SiN2 (Pa-3), (001) surface, 8.9 Å film by DFT (r2SCAN) -> electron affinity 2.24 eV
lutetium lead chloride (Lu2PbCl2) (#166), two-dimensional structure, 2 layers by HSE03 -> ionization potential 3.35 eV
Ge7S2Se2Te3 (#8), substitutional Sn on the Ge site (site 6 of 7), 1 in 28 by DFT (r2SCAN) -> lattice constant a 7.732 Å, lattice constant b 4.018 Å, lattice constant c 23.02 Å, mean distance from the doped site to its 6 nearest neighbours 3.082 Å, change in volume per atom 0.729 %
ordered GaTe0.125Se0.875 (#1), substitutional P on the Se site (site 3 of 7), 1 in 14 by DFT (LDA) (remark: doubtful) -> net spin moment of the cell 0.000 μB, largest spin moment on one atom 0.000 μB